Compound & Symmetry & Functional & Remark & Result \\
\hline
LiRhSe2 & P-3m1 & r2SCAN meta-GGA & doubtful & conduction-band effective mass 0.53 m0 \\
tetragonal GaCuOTe & P4/nmm, No. 129 & GGA-PBEsol & without LO-TO splitting & highest-frequency Γ mode without LO–TO splitting 537 cm^-1 \\
orthorhombic H$_5$NCl$_2$ & Imm2, No. 44 & r²SCAN+D3(BJ) & doubtful & directionally averaged hole effective mass (harmonic mean) 1.713 m0 \\
rhombohedral Sn$_2$Pb$_2$HgTe$_5$ & R3m, No. 160 & vdW-DF-C09 & - & ΔH$_f$ -0.31 eV atom⁻¹ \\